When Zn5PtY6 [Cmmm, orthorhombic] is calculated with r2SCAN, the plasma energy is 3.19 eV, the square root of the mean-square Fermi velocity is 3.52 ×10⁵ m/s, the product of resistivity and mean free path is 18.3 ×10⁻¹⁶ Ω m², the minimum plasma frequency is 2.84 eV, the maximum plasma energy ħω_p is 3.70 eV and the best-axis ρλ is 14.2 ×10⁻¹⁶ Ω m².
We ran r2SCAN on CoFe7 [Pmmm, orthorhombic] and found that its plasma energy is 6.08 eV, its square root of the mean-square Fermi velocity is 5.24 ×10⁵ m/s, its product of resistivity and mean free path is 9.20 ×10⁻¹⁶ Ω m², its minimum plasma frequency is 5.95 eV, its maximum plasma energy ħω_p is 6.15 eV and its best-axis ρλ is 7.59 ×10⁻¹⁶ Ω m².
We ran r2SCAN on Tl3Lu [Pm-3m, cubic] and found that its plasma energy is 7.02 eV, its square root of the mean-square Fermi velocity is 10.1 ×10⁵ m/s and its product of resistivity and mean free path is 10.8 ×10⁻¹⁶ Ω m².
We ran r2SCAN on Ca2RhGa6 [C2/m] and found that its plasma energy is 3.66 eV, its square root of the mean-square Fermi velocity is 6.28 ×10⁵ m/s, its product of resistivity and mean free path is 24.6 ×10⁻¹⁶ Ω m², its minimum plasma frequency is 3.27 eV, its maximum plasma energy ħω_p is 3.93 eV and its best-axis ρλ is 22.1 ×10⁻¹⁶ Ω m².
We ran r2SCAN on Sn2Mg2Ca [I4/mmm, tetragonal] and found that its plasma energy is 3.23 eV, its square root of the mean-square Fermi velocity is 6.18 ×10⁵ m/s, its product of resistivity and mean free path is 31.1 ×10⁻¹⁶ Ω m², its minimum plasma frequency is 2.87 eV, its maximum plasma energy ħω_p is 3.40 eV and its best-axis ρλ is 29.1 ×10⁻¹⁶ Ω m².
When Sc3GeSe2 [Immm, orthorhombic] is calculated with r2SCAN, the plasma energy is 3.86 eV, the square root of the mean-square Fermi velocity is 6.13 ×10⁵ m/s, the product of resistivity and mean free path is 20.6 ×10⁻¹⁶ Ω m², the minimum plasma frequency is 3.55 eV, the maximum plasma energy ħω_p is 4.20 eV and the best-axis ρλ is 18.2 ×10⁻¹⁶ Ω m².
When Sn4Pd2LaBa [Amm2, orthorhombic] is calculated with r2SCAN, the plasma energy is 4.28 eV, the square root of the mean-square Fermi velocity is 6.87 ×10⁵ m/s, the product of resistivity and mean free path is 18.9 ×10⁻¹⁶ Ω m², the minimum plasma frequency is 2.94 eV, the maximum plasma energy ħω_p is 5.04 eV and the best-axis ρλ is 13.4 ×10⁻¹⁶ Ω m².
When Ca4SrBa3 [Pmn2_1, orthorhombic] is calculated with r2SCAN, the plasma energy is 0.99 eV, the square root of the mean-square Fermi velocity is 2.37 ×10⁵ m/s, the product of resistivity and mean free path is 134 ×10⁻¹⁶ Ω m², the minimum plasma frequency is 0.70 eV, the maximum plasma energy ħω_p is 1.35 eV and the best-axis ρλ is 80.2 ×10⁻¹⁶ Ω m².